Calculated properties

Q: What does DFT (r2SCAN) give for a neutral Zr interstitial in Sc3Zr3MnAs2 in P31m (27-atom cell, from the pure elements) (remark: doubtful: it includes the strain energy of another functional's geometry)?
A: The formation energy is 3.8 eV.

Q: What does DFT (PBEsol) give for a neutral Co-on-In antisite in CoNiInSb in Pmma (32-atom cell, from the pure elements)?
A: The formation energy is 1.7 eV.

Task: estimate the MACE-MPA-0 (machine-learned potential) result for a neutral silver vacancy (site 2 of 3) in monoclinic Pt-Ag compound Pt<sub>2</sub>Ag<sub>3</sub> in P2/m, #10 (Pt-rich limit, 30-atom supercell).
Answer: formation energy 1.0 eV

Task: estimate the hybrid DFT (HSE06) result for a neutral K vacancy in KLiZnTe2 in I-4m2 (25-atom cell, from the pure elements) (remark: doubtful: it includes the strain energy of another functional's geometry).
Answer: formation energy 3.1 eV

Task: estimate the SevenNet-l3i5 (machine-learned potential) result for a neutral Ru vacancy (next to 2 Al, 3 Ni, 3 Ru and 6 Ti) in Ti2Ru2NiAl in P3m1 (36-atom cell, from the pure elements).
Answer: formation energy 2.2 eV

Q: What does r2SCAN+D4+SOC give for a neutral Zn-on-Cd antisite (site 1 of 3) in Cd3Zn2S4Te in Imm2 (30-atom cell, from the pure elements) (remark: doubtful: it includes the strain energy of another functional's geometry)?
A: The formation energy is -0.1 eV.

Q: What does DFT (PBEsol) give for a neutral rhodium vacancy (site 1 of 4) in tetragonal Rh-Co-Zn compound Rh<sub>9</sub>Co<sub>2</sub>Zn in P4/mmm, #123 (48-site supercell, all Δμ = 0 relative to the elemental phases)?
A: The formation energy is 1.7 eV.

Q: What does optB88-vdW give for a neutral palladium vacancy (site 4 of 5) in tetragonal Sc-Pd-Ag compound ScPd<sub>14</sub>Ag in P4/mmm, #123 (32-site supercell, all Δμ = 0 relative to the elemental phases) (remark: doubtful: it includes the strain energy of another functional's geometry)?
A: The formation energy is 1.1 eV.

Task: estimate the hybrid DFT (HSE06) result for neutral antisite germanium on the titanium sublattice in monoclinic Ge<sub>3</sub>O<sub>8</sub>Ti in P2/m, #10 (48-site supercell, all Δμ = 0 relative to the elemental phases) (remark: doubtful: it includes the strain energy of another functional's geometry).
Answer: formation energy 4.7 eV

Task: estimate the DFT (r2SCAN) result for a neutral arsenic vacancy (next to 1 Al and 3 Ga) in monoclinic gallium aluminum arsenide (Ga<sub>2</sub>AlAs<sub>3</sub>) in P2<sub>1</sub>, #4 (72-site supercell, all Δμ = 0 relative to the elemental phases) (remark: doubtful).
Answer: formation energy 3.8 eV

Task: estimate the mBEEF result for a neutral Mg vacancy in MgPt3 in Pm-3m (32-atom cell, Pt-rich) (remark: doubtful: it includes the strain energy of another functional's geometry).
Answer: formation energy 1.0 eV

Q: What does optPBE-vdW give for a neutral platinum vacancy (site 3 of 3) in tetragonal La-Sc-Pt-Al compound La<sub>2</sub>ScPt<sub>4</sub>Al<sub>3</sub> in P-4m2, #115 (30-site supercell, all Δμ = 0 relative to the elemental phases) (remark: doubtful: it includes the strain energy of another functional's geometry)?
A: The formation energy is 3.4 eV.

Q: What does PET-OMAD-S (machine-learned potential) give for neutral antisite niobium on the tin sublattice in tetragonal Ti-Nb-Sn compound TiNbSn<sub>4</sub> in I4/mcm, #140 (24-site supercell, all Δμ = 0 relative to the elemental phases)?
A: The formation energy is 1.3 eV.

Task: estimate the r2SCAN+D3(BJ) result for a neutral potassium vacancy in tetragonal rubidium potassium niobium oxide (Rb<sub>2</sub>KNbO<sub>4</sub>) in I-42m, #121 (40-site supercell, all Δμ = 0 relative to the elemental phases).
Answer: formation energy 4.3 eV

Task: estimate the DFT (PBEsol) result for a neutral rubidium vacancy (7-fold site) in monoclinic Rb<sub>2</sub>Se<sub>2</sub>Te in Cc, #9 (30-site supercell, all Δμ = 0 relative to the elemental phases) (remark: doubtful).
Answer: formation energy 2.7 eV

Task: estimate the r2SCAN+D3(BJ) result for neutral antisite copper on the scandium sublattice (12-fold site) in monoclinic scandium copper silicide (Sc<sub>2</sub>Cu<sub>2</sub>Si<sub>3</sub>) in P2<sub>1</sub>/m, #11 (28-site supercell, all Δμ = 0 relative to the elemental phases).
Answer: formation energy 3.2 eV

Task: estimate the hybrid DFT (HSE06) result for a neutral N vacancy (site 2 of 5) in InAl5N5As in P3m1 (36-atom cell, from the pure elements) (remark: doubtful: it includes the strain energy of another functional's geometry).
Answer: formation energy 6.1 eV

Task: estimate the MACE-MPA-0 (machine-learned potential) result for a neutral selenium vacancy (next to 3 W) in orthorhombic S<sub>4</sub>Se<sub>4</sub>TaW<sub>3</sub> in Pmm2, #25 (24-site supercell, all Δμ = 0 relative to the elemental phases) (remark: doubtful: it includes the strain energy of another functional's geometry).
Answer: formation energy 2.6 eV

Task: estimate the hybrid DFT (HSE06) result for neutral antisite selenium on the sulfur sublattice (next to 6 Cd) in triclinic Cd<sub>7</sub>S<sub>2</sub>Se<sub>6</sub>Sn in P1, #1 (32-site supercell, all Δμ = 0 relative to the elemental phases) (remark: doubtful: it includes the strain energy of another functional's geometry).
Answer: formation energy 0.1 eV

Task: estimate the DFT (PBEsol) result for a neutral Zr vacancy (3-fold site) in Zr4ZnO2 in P21/m (28-atom cell, from the pure elements).
Answer: formation energy 1.4 eV

Task: estimate the DFT (PBEsol) result for a neutral titanium vacancy (next to 10 Si) in monoclinic GeSi<sub>7</sub>Ti<sub>3</sub>V in P2, #3 (36-site supercell, all Δμ = 0 relative to the elemental phases).
Answer: formation energy 4.0 eV

Q: What does PET-MAD-S 1.6 (machine-learned potential) give for a neutral palladium vacancy in hexagonal Pd-Ag compound PdAg<sub>3</sub> in P6<sub>3</sub>/mmc, #194 (Pd-rich limit, 24-atom supercell)?
A: The formation energy is 1.0 eV.

Q: What does r2SCAN+SOC give for neutral antisite niobium on the tantalum sublattice in monoclinic tantalum niobium silicide (Ta<sub>2</sub>Nb<sub>4</sub>Si<sub>5</sub>) in C2/c, #15 (44-site supercell, all Δμ = 0 relative to the elemental phases) (remark: doubtful: it includes the strain energy of another functional's geometry)?
A: The formation energy is -0.1 eV.

Q: What does r2SCAN+SOC give for a neutral B vacancy (site 1 of 3) in Mo2Ir3B5 in Imm2 (50-atom cell, from the pure elements) (remark: doubtful: it includes the strain energy of another functional's geometry)?
A: The formation energy is 1.4 eV.